formula; functional; remark; shortest N-Ru distance (adsorbate N, surface Ru) [Å]; shortest C-Ru distance (adsorbate C, surface Ru) [Å]; shortest Si-Ru distance (adsorbate Si, surface Ru) [Å]; shortest H-Ru distance (adsorbate H, surface Ru) [Å]; max. C-N bond length (adsorbate) [Å]; adsorbate C–C bond length [Å]
SiH2N(C(CH3)(NCH3))(CH3)* on Ru(10-11); rev-vdW-DF2; some starts fell apart, so it may be short-lived; 2.06; 2.13; 2.33; 1.69; 1.50; 1.53